First-principles data

## hydroxylated (010) surface of β-Ga2O3 with OH densities of 5.8 nm⁻² (terminal) and 5.8 nm⁻² (bridging), surface Ga atom (bonded to 4 O, and to F of the adsorbate; 1.8 Å below the adsorbate-free surface's top heavy atom) beside intact adsorbed MoF6, areal coverage of 0.73 per square nanometer
HSE06 ΔSCF on r2SCAN+rVV10 geometries results
remark: its lab check passed, but had no case like this; at best metastable, as a reacted form is lower; a bond of the surface opens
EB(Ga 2p3/2) − EB(substrate Ga 2p3/2): 0.50 eV

## clean GaAs(110), surface Ga atom (bonded to 3 As, and to N of the adsorbate; 0.2 Å below the adsorbate-free surface's top heavy atom) beside intact adsorbed Ta(NMe2)5, areal coverage of 0.74 per square nanometer
PBEsol ΔSCF on r2SCAN+rVV10 geometries results
remark: its lab check passed, but had no case like this
EB(Ga 2p3/2) − EB(substrate Ga 2p3/2): -0.18 eV